Computed values

r2SCAN meta-GGA gives an O atom (neighbours Ga at 1.83 Å (which has 4 O), Ga at 1.92 Å (4 O), In at 2.28 Å (4 O); 2.8 Å from the defect) at an O vacancy (charge 0; the missing O was bonded to 2 In and 2 Ga; nearest metals In at 1.6 Å, Ga at 2.0 Å, Ga at 2.4 Å, In at 2.6 Å and Zn at 2.9 Å) in amorphous InGaZnO$_{4}$ (a-InGaZnO$_{4}$) (remark: not checked against measurements; a learned potential made the glass; with the core hole its sign may differ) an initial-state O 1s binding energy relative to the average for oxygen in the defect-free film of -0.42 eV and an initial-state O 1s core-level binding energy shift relative to the same atom in the defect-free structure of -0.36 eV.